* CaAg2S2 (P-3m1, trigonal), (11-20) face, d_slab = 10.3 Å: r2SCAN+SOC (remark: doubtful: it includes the strain energy of another functional's geometry) surface energy σ 0.70 J m⁻²
* Fe2Sb3 (R-3c, rhombohedral), (10-11) face, d_slab = 7.8 Å: DFT-PBEsol mean density of states in a window of roughly ±0.2 eV centred on E_F 0.947 states/eV per atom, degree of spin polarisation around E_F -32.75 %, maximum atom-resolved spin moment 2.236 μ_B
* GeNO2 (Pm, monoclinic), neutral Ge vacancy (site 1 of 2), 32-atom simulation cell: r2SCAN+D3(BJ) (remark: doubtful: the cell isn't fully relaxed) net spin magnetisation per cell 4 μ_B, maximum atom-resolved spin moment 0.904 μ_B
* V5Se2S2 (C2/m): r2SCAN+D3(BJ) mean density of states in a window of roughly ±0.2 eV centred on E_F 0.645 states/eV per atom
* Ba4SSe3 (R-3m), (11-20) surface, 11.5 Å film: DFT-r2SCAN computed smallest valence-to-conduction band gap at the same k-point 1.925 eV
* Cr3CoTe8 (C2/m), sheet, 2 layers: r2SCAN+rVV10 average distance from each atom to its closest neighbor 2.619 Å, thickness between the outermost atoms 9.295 Å, average spacing between neighboring layers 6.032 Å
* half-Heusler LiAlSi, neutral Al vacancy, 48-atom host supercell, chemical potentials taken from the elemental phases: DFT-r2SCAN defect formation energy 2.97 eV
* B2 AlY, (110) face, d_slab = 7.6 Å: DFT-PBEsol mean density of states in a window of roughly ±0.2 eV centred on E_F 1.099 states/eV per atom
* BaMgAu2Zn (I-4m2, tetragonal), (100) face, d_slab = 8.7 Å: DFT (LDA) vacuum work function 2.94 eV
* Ni2Ge (P63/mmc, hexagonal), As substituting for Ni (11-fold site), 1 of 24 replaced: DFT-HSE06 (remark: doubtful) substitution energy E_sub 2.18 eV
* Ti2NbAl9 (C2/m): DFT-r2SCAN unit-cell parameter a 9.395 Å, unit cell dimension b 3.822 Å, lattice parameter c 11.47 Å
* Rb2Mg3GeP4 (C222, orthorhombic), neutral H interstitial, 30-atom simulation cell: DFT-r2SCAN computed max. energy gap near E_F 1.131 eV, computed energy of the lowest unoccupied state relative to the highest occupied state 0.000 eV
* Nb5Mo4Al (P4/mmm, tetragonal): HSE03 mean density of states in a window of roughly ±0.2 eV centred on E_F 0.457 states/eV per atom
* ZrCo2BSi (I4mm), Al substituting for B, 1 in 5: DFT-PBEsol mean density of states in a window of roughly ±0.4 eV centred on E_F 0.562 states/eV per atom
* TaCrGaC (P-3m1, trigonal): PET-OMat-S (machine-learned potential) ΔH_f -0.33 eV/atom
* Zr5NiSb3 (P63/mcm, hexagonal), Ta substituting for Zr (8-fold site), 1 of 20 replaced: DFT-HSE06 mean density of states in a window of roughly ±0.4 eV centred on E_F 0.483 states/eV per atom
* AgCu2Al2 (P4/mbm, tetragonal), (100) face, d_slab = 3.6 Å: DFT-r2SCAN computed band gap 0.00 eV
* CaCu3Si2Ge2O12 (C2/m): DFT-r2SCAN K_0 254 GPa
* perovskite CaPbO3, (100) face, d_slab = 8.9 Å: DFT-PBEsol computed smallest valence-to-conduction band gap at the same k-point 0.688 eV
* Ni2P2O7 (C2/m), (110) surface, 14.9 Å film: BEEF-vdW (remark: not the ground state) conduction band minimum below the vacuum level 6.22 eV
* Hf2Zr2SnS10 (C2/m, monoclinic), two-dimensional crystal, 2 ML: HISS computed smallest valence-to-conduction band gap at the same k-point 2.624 eV
* Sc6Ga2N (Fm-3m), (111) surface, 5.0 Å film: DFT-HSE06 mean density of states in a window of roughly ±0.2 eV centred on E_F 1.015 states/eV per atom
* Y3IrO (Cmcm, orthorhombic), (100) face, d_slab = 3.7 Å: DFT-r2SCAN (remark: doubtful) mean density of states in a window of roughly ±0.2 eV centred on E_F 0.774 states/eV per atom
* Sr2Au5Al5 (Pmmm, orthorhombic), Pd substituting for Au (next to 6 Al), 1 of 10 replaced: WC mean density of states in a window of roughly ±0.4 eV centred on E_F 0.397 states/eV per atom